{"formula": "surface reaction CH₃_ads → CH₂_ads + H_ads on single-crystal Ru(10-11)", "xc": "harmonic transition-state theory on optB88-vdW//rev-vdW-DF2", "remark": "the same calculation in rev-vdW-DF2 missed its lab check on barriers", "decadic logarithm of the forward rate coefficient in s⁻¹ at 200 °C": 8.9, "decadic logarithm of the forward rate coefficient in s⁻¹ at 300 °C": 9.6, "decadic logarithm of the forward rate coefficient in s⁻¹ at 400 °C": 10.1, "base-10 logarithm of the per-site reverse rate constant in s⁻¹ at 300 °C and unit coverages": 7.0}